DFT results

With DFT-PBEsol, we obtain for monoclinic Tl2AsPF8 in C2 a formation energy of -2.1 eV atom⁻¹.

With DFT (LDA), we obtain for monoclinic InRhBr6 in C2 a lowest zone-center optical phonon frequency (negative if imaginary) of 54.38 cm-1.

Calculations on triclinic InBr2Cl in P1 with DFT-HSE06 yield a theoretical Eg (direct) of 4.072 eV.

With rVV10, we obtain for Sc2ZrN2 in R-3m a lowest zone-center optical phonon frequency (negative if imaginary) of 147.9 cm-1.